First-principles data

HSE06@PBE gives the (110) surface of LiBO2 (space group I-42d) (4.5 Å film) an ionization potential of 7.55 eV.
PET-MAD-S 1.6 (machine-learned potential) predicts that the (101̄0) facet of Pt1 Te2 (space group P3̄m1) (14.0 Å film) has a surface energy σ of 0.61 J/m2.
PBEsol gives S-site As in a sheet of Mo1 S1 Se1 (14.3% As) a thickness d from the bottommost to the topmost atom of 3.450 Å, an average bond length at the dopant site (3 nearest neighbors) of 2.556 Å and a per-atom area change ΔA/A0 of 0.501 %.
rev-vdW-DF2 gives the (110) facet of chalcopyrite LiInTe₂ (11.5 Å film) an ionization potential of 5.75 eV.